Computed values

crystal & space group & system & functional & remark & result \\
\hline
orthorhombic Sr$_2$Cu$_4$GeAs$_3$ & #21 & point defect $\mathrm{Ca_{Sr}}$, 1 in 6 & DFT-r2SCAN & - & DOS within ~0.4 eV of E$_F$ 0.300 states/eV per atom \\
Sc2O & P-3m1 & (11-20) surface, 4.8 Å film & DFT-PBEsol & - & electron work function 3.00 eV \\
Ca2Mg3Ag & P63/mmc & (10-10) surface, 15.8 Å film & DFT-HSE06 & - & calculated band-gap energy 0.00 eV \\
Ag11AuSn4 & Pmmm & middle pair & HSE03 & - & DOS within ~0.4 eV of E$_F$ 0.258 states/eV per atom \\
tetragonal ScNi$_4$As$_2$ & #136 & - & DFT-r2SCAN & - & DOS within ~0.4 eV of E$_F$ 0.707 states/eV per atom \\
orthorhombic Ti$_7$WCu$_8$ & #38 & - & DFT (LDA) & - & DOS within ~0.4 eV of E$_F$ 0.660 states/eV per atom \\
tetragonal K$_2$YScTe$_8$ & #89 & - & PET-OMat-S (machine-learned potential) & - & S-wave velocity of the polycrystalline material 1.750 km s⁻¹; θ$_D$ from the mean sound velocity 178.7 K \\
trigonal ordered ZnS$_{0.375}$Se$_{0.375}$Te$_{0.25}$ & #156 & point defect $\mathrm{Sb_{Te}}$ (site 1 of 2), 1 in 6 & DFT-HSE06 & doubtful: it includes the strain energy of another functional's geometry & substitution energy E$_{sub}$ 1.63 eV \\
tetragonal Ag$_3$Cu$_4$(1 0 0) & #139 & 4.2 Å film & HSE12s & - & DOS within ~0.2 eV of E$_F$ 0.247 states/eV per atom \\
monoclinic Ta$_2$MoGe$_2$Si$_4$(0 0 1) & #5 & 6.6 Å film & DFT-r2SCAN & - & average nearest-neighbour interatomic distance 2.556 Å; slab thickness between the outermost nuclei 4.793 Å; minimum distance between any two atoms 2.517 Å \\
orthorhombic ScZnGaAl & #47 & - & DFT-PBEsol & - & DOS within ~0.4 eV of E$_F$ 0.319 states/eV per atom \\
hexagonal SrHOBr(11$\bar{2}$0) & #186 & 6.2 Å film & MS-PBEl & - & calculated band-gap energy 4.57 eV \\
monoclinic ordered Ba$_{0.5}$Sr$_{0.25}$Ca$_{0.25}$O & #10 & neutral point defect $\mathrm{V_{Ba}}$ (site 1 of 2), 32-atom cell & DFT-r2SCAN & - & mean outward relaxation of the nearest neighbours around the defect 0.296 Å; largest displacement of a host atom 0.360 Å \\
cubic IrPt$_7$ & #225 & neutral point defect $\mathrm{H_{i}}$, 32-atom cell & DFT-PBEsol & - & DOS within ~0.4 eV of E$_F$ 1.415 states/eV per atom \\
monoclinic Ag$_2$Cr$_2$SiS$_6$(0 1 0) & #12 & 5.1 Å film & WC & not the ground state; doubtful: it includes the strain energy of another functional's geometry & E$_{surf}$ 0.84 J m⁻² \\
tetragonal CuHg$_2$GaTe$_4$ & #82 & point defect $\mathrm{Zn_{Cu}}$, 1 in 5 & DFT-HSE06 & doubtful: it includes the strain energy of another functional's geometry & substitution energy E$_{sub}$ 0.14 eV \\